Calculations on the gas-phase dissociative ionization e⁻ + SbMe2(SMe) → SbMe2 + SMe⁺ (rearranged) + 2 e⁻ with PBE0-D3(BJ)//ωB97X-D3(BJ) (remark: not checked against measurements) yield a thermochemical onset at 0 K of 10.53 eV.
Calculations on C on O's site next to La on Zr's site in HfZrO4 (Pc) (polar orthorhombic phase, Hf and Zr in alternate (001) planes, charge 0, spin 1/2, on the O site with 1 Hf and 2 Zr at a mean 2.11 Å, about C1 symmetry, nucleus: O with 2 Hf at 2.05 to 2.15 Å and 1 Zr at 2.14 Å, 2.86 Å from the atom with the most spin) with r2SCAN on HSE06 geometries (remark: in a test radical the isotropic part was over 25% off the all-electron value) yield an isotropic hyperfine interaction with the oxygen-17 nucleus of -11.1 MHz and a ¹⁷O anisotropic HFCC A_aniso (A∥ = A_iso + 2A_aniso) of -3.35 MHz.
With r2SCAN, we obtain for a Si monovacancy near the interface between Si3N4 and Si(001) (on the Si side, 3.8 Å from interface 1, site with 4 Si nearest neighbors, Fermi level at the Si valence band maximum, Si reservoir) (remark: one site in one model; the defect moves or rebonds away from this site; includes a wider rearrangement of the stack; its rebonding leaves an atom further out short of a bond; not converged with the cell's size; not checked against measurements) a formation energy (q = -1) of 3.38 eV.
Calculations on the band of the O-H stretch of weakly hydrogen-bonded OH bonded to Si (the lower in wavenumber of 2 such; one mode per cell) at the reacting site before the step O-H* + RuCp2 → O-Ru(C5H5)* + CpH on OH-terminated α-cristobalite SiO2(101) with 4.9 single Si-OH groups per nm² (1.6 nm² supercell) with PBEsol (remark: not checked against measurements; rough, from few k-points) yield an in-plane IR intensity per cell (x + y) of 540 km/mol.
Calculations on Ge (Fd-3m) with Zn on 3.12% of the Ge sites (1.4×10²¹ cm⁻³) (periodic array of neutral dopants, at the undoped r2SCAN lattice, no spin-orbit coupling, conduction band edge taken at L) with LAK on r2SCAN geometries (remark: not checked against measurements) yield a Fermi level depth below the valence band maximum (undoped host, rigid-band approximation, same hole concentration) of 0.717 eV and a DOS at the Fermi level in the rigid-band approximation (undoped host, same hole density) of 7e+21 per eV per cm³.
Calculations on the reaction W-O + H2S → W-SH + H-O of one molecule with one W-O bond in amorphous WO3 (at one 1.81 Å bond picked as typical, with the attacked W bonded to 4 O, and the leaving O to 2 W at an angle of 124° to the bond, before the molecule comes) with r2SCAN+rVV10 (remark: a learned potential made the glass; its cells are open ones, with large voids) yield a Bader effective charge of the W being attacked of 2.90 e and an AIM charge on the departing oxygen atom of -1.08 e.
Calculations on an O atom (bonded to 3 In and 1 Ga; 3.41 Å from the defect) at interstitial H (charge +1; as a hydroxyl; nearest metals Ga at 2.3 Å, In at 2.4 Å, Ga at 2.6 Å, In at 3.0 Å and In at 3.4 Å) in non-crystalline In-Ga oxide of metal composition In:Ga = 2:1 with r2SCAN (remark: not checked against measurements; a learned potential made the glass; without the cell's charged background, about 0.2 eV higher per unit of positive charge; with the core hole its sign may differ) yield an initial-state chemical shift of the O 1s binding energy from its mean in the defect-free film of 0.18 eV and an O 1s binding energy shift in the initial-state approximation, relative to the same atom without the defect of 0.00 eV.
Calculations on a Ga atom (with a share of the trapped electrons; neighbours O at 1.95, 2.01, 2.03 and 2.07 Å; nearest metal Ga at 2.54 Å; 1.68 Å from the defect) at an O vacancy (charge 0; the missing O was bonded to 2 Ga; nearest metals Ga at 1.7 Å, Ga at 1.7 Å, Zn at 2.7 Å, Ga at 2.9 Å and Zn at 3.1 Å) in amorphous indium gallium zinc oxide with an atomic ratio of In:Ga:Zn = 1:4:1 with LAK on r2SCAN geometries (remark: such values missed their lab check; a learned potential made the glass) yield a C_Q (e²qQ/h) of ⁷¹Ga of -13.0 MHz and a quadrupole asymmetry parameter η of 0.35.
Calculations on aqueous hydrolysis of the Si–P bond in the Si(OH)3–PH2 cluster model of P-doped Si (neat H₂O, associative path, 3 added explicit H₂O) with ωB97M-V/SMD//B3LYP-D4 (remark: this method missed its lab check) yield an electronic energy change from the isolated reactants to the product complex of -111.2 kJ/mol.
Calculations on an O atom (neighbours Ga at 1.90 Å (which has 4 O), Ga at 1.91 Å (4 O), Zn at 1.97 Å (4 O), Zn at 2.14 Å (5 O)) in non-crystalline Ga-Zn oxide of metal composition Ga:Zn = 2:1 (defect-free quenched configuration #6, spectral broadening 1 eV, measured ZnO peak used as the energy calibration standard) with LAK with a full core hole on r2SCAN geometries (remark: not checked against measurements; a learned potential made the glass) yield an O K-edge σ_abs at peak 1 of 2 of 1.36 Mb and a σ_peak (O K-edge, 2nd of 2 peaks) of 0.35 Mb.
Calculations on a N atom occupying an O lattice site paired with an O vacancy (N_{O}–V_{O}) in α-Al2O3 (R-3c) (charge +3, C2 symmetry, local vibrational mode: the only one) with PBEsol at r2SCAN's lattice (remark: its lab check passed, but had no case like this) yield an ω_harm of 1004 cm^-1.
With r2SCAN on r2SCAN+rVV10 geometries, we obtain for a C atom (in C2H6Al; bonded to 3 H and Al) of reacted AlMe2Cl (split into C2H6Al (on F, O and Zn) and Cl (on Zn)) on fluorinated wurtzite ZnO(10-10) with 11.9 F per nm² (areal coverage of 0.75 per square nanometer) (remark: the surface is metastable, as it has a lower form; other products may be lower) a Bader charge on C in the ground state of -0.77 e, a net Bader charge of the core-ionized carbon atom, core-hole charge included of -1.38 e and an adsorbate Bader electron gain in the core-hole state (overstates charge transfer) of 0.16.
With optB88-vdW//rev-vdW-DF2, we obtain for CH2OH on Al-terminated Ni2Al3(10-11) (remark: the same calculation in rev-vdW-DF2 missed its lab check) a formation energy relative to CH4(g), H2O(g) and H2(g) of 0.08 eV.
Calculations on a F atom occupying an O lattice site paired with interstitial H (F_{O}–H_{i}) in wurtzite BeO (P63mc) (charge state -2) with r2SCAN (remark: such values missed their lab check, which had only other elements; functionals differ on Be's initial-state shifts) yield an initial-state ΔE_B(Be 1s), defective minus perfect crystal, for a single atom 1.2 Å from the defect centre (lower signed value of 2 site types there) of -1.15 eV, an initial-state ΔE_B(Be 1s) w.r.t. perfect crystal (one atom at r = 1.2 Å from defect center, higher-valued of 2 site types at this r) of -1.08 eV, a ΔE_B(Be 1s) w.r.t. perfect bulk (initial-state approx., 1 atom, 2.0 Å from defect center) of -1.27 eV, a ΔE_B(Be 1s) w.r.t. perfect bulk (initial-state approx., 1 atom, 2.3 Å from defect center) of -1.77 eV, a ΔE_B(Be 1s) w.r.t. perfect bulk (initial-state approx., 1 atom, 2.4 Å from defect center) of -0.98 eV and a ΔE_B(Be 1s) w.r.t. perfect bulk (initial-state approx., 1 atom, 2.5 Å from defect center) of -1.88 eV.
With rev-vdW-DF2, we obtain for CH2NCCH adsorbed on Al/Cu-terminated θ-CuAl2(101) a shortest C-Al distance (adsorbate C, surface Al) of 2.05 Å, a shortest C-Cu distance (adsorbate C, surface Cu) of 2.25 Å, a shortest N-Al distance (adsorbate N, surface Al) of 2.15 Å, a longest C-H bond length in the adsorbate of 1.10 Å, an intramolecular C–C bond length of the adsorbed species of 1.32 Å and a longest C-N bond length in the adsorbate of 1.47 Å.
With HISS, we obtain for a N atom occupying an O lattice site (N_{O}) in o-HfO2 (Pca21) (O site surrounded by 3 Hf atoms averaging 2.10 Å away, m_tot(q = +2) = 1 μB, m_tot(q = +1) = 0 μB, q = +1 not in its ground-state configuration) (remark: such values missed their lab check) a free-to-bound emission linewidth at 0 K (electron capture in charge state +2) of 0.57 eV and a PL band width W(0 K) for hole capture by the +1 state of 0.57 eV.